DFT results

formula, symmetry, system, functional, net magnetic moment [μB per atom], experimental value
V3PdHg8, #123, -, PBE, 0.78, -
TiBr3, -, sheet, WC, 0.25, -
MnPtNi6, #225, -, WC, 0.91, -
PdRhCo4Pt2, #10, -, r2SCAN, 1.19, -
ZrVSe4, #123, -, PBE, 0.34, -
TiMn4Fe3O12, Im-3, -, r2SCAN, 1.30, -
Fe5Pd2PtNi2, P4mm, on the lattice of Fe5Co2PtNi2, LDA, 1.64, -
BaTi3O6, #155, -, PBEsol, 0.20, -
Eu2OTe, #166, +0.8% [11-20] uniaxial strain, PBE, 3.50, -
ThCo2Sn2, #129, spins antiparallel between neighbouring (110) planes, r2SCAN, 0.06, -
MnAl4O7, #15, -, PBE+U, 0.00, -
Co2PdNi3, #156, -, WC, 0.94, -
Fe3GaBi, #166, -, r2SCAN, 1.43, -
CoCl2, C2/m, on the lattice of MnCl2, optB88-vdW, 0.00, -
CoPd, #166, under an applied pressure of 3 GPa, AM05, 1.07, "CoPd (Fm-3m) at ambient pressure: saturation moment per atom = 1.16 μB (extrapolated to 0 K and infinite field, magnetic induction)"
LaCr4Al8, #139, -, PBE, 0.00, -